DFT results

aqueous cleavage of the Si-O bond of Si(OH)3-OGe(OH)3 (a cluster model of SiGe's oxide) by HF with H3PO4, associative route in 1 M pre-associated etchant with 3 extra explicit solvent waters, an alternative to the lowest-lying route located
functional: LC-ωPBE-D3(BJ)/SMD//B3LYP-D4
remark: this method missed its lab check
Gibbs energy barrier at 25 °C (largest rise from the reactants or any minimum reached first): 64.4 kJ/mol